Simulation summary

Task: estimate the PBEsol result for monoclinic intermetallic Au3Ag7 (C2/m, No. 12).
Answer: K0 136 GPa